First-principles data

| formula | space group | case | method | remark | result |
|---|---|---|---|---|---|
| rhombohedral In₅Ga₃As₈ | R3 | aluminum-for-gallium substitution (Al_Ga), 1/6 substitution | HSE06 | - | theoretical E_LUMO − E_HOMO 0.051 eV |
| rhombohedral Zr₃CrSe₆ | R3̄ | tungsten-for-zirconium substitution (W_Zr) (site 2 of 2), 1/9 substitution | r2SCAN | - | a 6.458 Å; length of lattice vector c 19.08 Å; average of the 6 shortest interatomic distances from the doping site 2.644 Å; change in cell volume per atom -1.424 % |
| orthorhombic Ca₂PtO₄ | Pbam | - | r2SCAN+rVV10 | doubtful | hole eff. mass (directional harmonic avg.) 2.083 mₑ |
| Mg3Ag2Ga9 | C2/m | - | MACE-MPA-0 (machine-learned potential) | - | lowest zone-center optical phonon frequency (negative if imaginary) 16.23 1/cm |
| orthorhombic Rb₂KOCl (100) | Cmcm | 4.1 Å slab | HSE06 | - | electron affinity (EA) 0.79 eV |
| orthorhombic SrRu₂Ge₂ | Fddd | - | LDA | - | density of electronic states g(E) within roughly 0.2 eV on either side of the Fermi level 0.273 states/eV per atom |
| tetragonal Sc₁₂FeAl₃ | P4/mmm | - | PBEsol | - | a 4.360 Å; length of lattice vector c 17.29 Å |
| BaSrTe2 | R-3m | - | r2SCAN | - | electron band mass 0.37 mₑ |